When AuCuPb4Sn4 [C2, no. 5] is calculated with PBE, the electronic DOS in a window of about ±0.2 eV centered on the Fermi energy is 0.481 states/eV per atom.